DFT results

Compound, Space group, Functional, Remark, Energy of formation [eV/atom]
thortveitite-type Cd2V2O7, -, DFT-PBE, -, -1.92
LiNiOS, R3m, DFT-PBE, -, -0.95
Li3In, I4/mmm, vdW-DF-cx, doubtful: it includes the strain energy of another functional's geometry, -0.23
W2MoSi6, C2/m, SevenNet-0 (machine-learned potential), -, -0.47
PdNiGe2, Pmn2_1, DFT-r2SCAN, doubtful: it includes the strain energy of another functional's geometry, -0.29
MgAgAs-type ScAuSn, -, DFT-PBE, doubtful: it includes the strain energy of another functional's geometry, -0.76
spinel Co2AlO4, -, DFT-PBEsol, -, -1.60
Nb4ZnAg2Al6Si3, Pmm2, PW91, doubtful: it includes the strain energy of another functional's geometry, -0.27